When the Sc-Pt-Al compound ScPt2Al [No. 194] (spin-orbit: if heavy) is calculated with Eliashberg theory (on r2SCAN's linear response, with PBEsol's spin-orbit correction), the superconducting temperature by isotropic Eliashberg theory is 0.7 K, the superconducting temperature by anisotropic Eliashberg theory in r2SCAN, with any correction for spin-orbit coupling is 1.1 K, the electron-phonon coupling λ is 0.47, the logarithmic mean energy of the phonons that couple in r2SCAN, with any correction for spin-orbit coupling is 14.8 meV, the Sommerfeld coefficient γ in r2SCAN, with any correction for spin-orbit coupling is 8.75 mJ/(mol K²) and the London penetration depth without defects in r2SCAN, with any correction for spin-orbit coupling is 55 nm. When KHfSb (potassium hafnium antimonide) [No. 129] (start: r²SCAN) is calculated with G0W0@r2SCAN, the lifetime of electrons at 2 eV by G0W0 is 3.8 fs, the inelastic mean free path of electrons at 2 eV by G0W0 is 0.9 nm, the lifetime of holes at 2 eV by G0W0 is 6.3 fs, the inelastic mean free path of holes at 2 eV by G0W0 is 1.4 nm and the inelastic mean free path of electrons at 5 eV by G0W0 is 0.5 nm. We ran r²SCAN on the Li-Sc-Cu compound LiSc2Cu [No. 216] and found that its magnetic moment is 0.00 μB/atom. We ran r²SCAN on NaMgB4 (sodium magnesium boride) [No. 191] and found that its bulk modulus is 116 GPa.